crystal, system, functional, remark, "solute binding energy at the most stable site relative to a substitutional site in bulk W, negative if bound [eV]"
copper solute at the Σ5 (310)[001] coincidence-site-lattice symmetric tilt boundary in bcc tungsten, one solute atom per 0.79 nm², DFT-PBEsol, the same calculation in r2SCAN missed its lab check, -0.71